TASK on r²SCAN geometries gives 3C-SiC (space group F-43m) doped with 1.5×10²¹ cm⁻³ Ti occupying 3.12% of the C sites (periodic doping, neutral charge state, lattice vectors held at pristine r2SCAN values, 3m symmetry at the dopant, SOC off) (remark: not checked against measurements; the conduction band edge is ill-defined) a shift on doping of the fourth-lowest level into which the conduction band edge splits of 0.961 eV and a spectral weight of the fourth-lowest level into which the conduction band edge splits of 7 %.